According to Stillinger-Weber (force field), ordered CdS0.5Se0.5 (space group P-4m2) ((001) in-plane biaxial strain of +1.5%) has an E_strained − E_unstrained of 3.763 meV per atom and a mean biaxial stress (tension positive) of 1.500 GPa.
According to PBEsol, ordered Ta0.5Nb0.5P (space group Pmm2) ((001) in-plane biaxial strain of -3%) has an E_strained − E_unstrained of 36.71 meV per atom and a mean biaxial stress (tension positive) of -12.67 GPa.
According to MACE-MPA-0 (machine-learned potential), CoAg2Al3 (space group P3m1) (-1% uniaxial strain along [1-100]) has an E_strained − E_unstrained of 0.472 meV per atom and a uniaxial tensile stress (negative in compression) of -1.000 GPa.
According to PBE+D3(BJ), In2Ga2SSe3 (space group R3m) (-1.6% biaxial strain in the (0001) plane) has an E_strained − E_unstrained of 4.139 meV per atom and a mean biaxial stress (tension positive) of -1.568 GPa.
At the PET-MAD-S 1.6 (machine-learned potential) level, LaHO2 (space group P21/m) (-4.5% biaxial strain in the (001) plane) shows an E_strained − E_unstrained of 23.86 meV per atom and a mean biaxial stress (tension positive) of -6.685 GPa.
According to r2SCAN+D4, Sb2Te3 (space group R-3m) ((0001) in-plane biaxial strain of +1%) has an E_strained − E_unstrained of 1.452 meV per atom and a mean biaxial stress (tension positive) of 0.721 GPa.
According to SevenNet-l3i5 (machine-learned potential), GeSi2O6 (space group C2) ((001) in-plane biaxial strain of +1.6%) has an E_strained − E_unstrained of 1.504 meV per atom and a mean biaxial stress (tension positive) of 1.109 GPa.
According to LDA, In2SSe2 (space group P-3m1) ((0001) in-plane biaxial strain of +2%) has an E_strained − E_unstrained of 7.145 meV per atom and a mean biaxial stress (tension positive) of 2.378 GPa.
According to Tersoff (force field), 33R-SiC (space group R3m) (-0.5% [1-100] uniaxial strain) has an E_strained − E_unstrained of 0.363 meV per atom and a uniaxial tensile stress (negative in compression) of -2.249 GPa.
At the MACE-MPA-0 (machine-learned potential) level, TaNb2TiC4 (space group P2/m) (+1.5% [100] uniaxial strain) shows an E_strained − E_unstrained of 3.580 meV per atom and a uniaxial tensile stress (negative in compression) of 6.895 GPa.
At the PBEsol level, an isolated sheet of ordered W0.25Mo0.75O3 (uniaxial strain εyy = +0.5%, y in-plane and ⊥ shortest lattice vector) shows an E_strained − E_unstrained of 0.119 meV per atom and a σ2D (uniaxial, tensile positive) of 0.926 N/m.
At the PET-OMat-S (machine-learned potential) level, MgZn7O8 (space group Pm) (+1.6% uniaxial strain along [010]) shows an E_strained − E_unstrained of 1.208 meV per atom and a uniaxial tensile stress (negative in compression) of 1.930 GPa.
At the PET-OMat-S+D3(BJ) (machine-learned potential) level, TiZrBa2O6 (space group P4/mmm) (-1% [001] uniaxial strain) shows an E_strained − E_unstrained of 1.159 meV per atom and a uniaxial tensile stress (negative in compression) of -2.709 GPa.
According to PET-OMat-S (machine-learned potential), Sc3Y2N5 (space group R-3m) (biaxially strained by -4.5% in the (0001) plane, cell otherwise fixed) has an E_strained − E_unstrained of 78.80 meV per atom and a mean biaxial stress (tension positive) of -24.08 GPa.
According to EAM (force field), FeCo2Pt (space group Cm) (-0.75% uniaxial strain along [001]) has an E_strained − E_unstrained of 0.479 meV per atom and a uniaxial tensile stress (negative in compression) of -1.694 GPa.
At the PBE level, Sn2Ge5Si (space group Pm) (+3% uniaxial strain along [100]) shows an E_strained − E_unstrained of 6.376 meV per atom and a uniaxial tensile stress (negative in compression) of 2.535 GPa.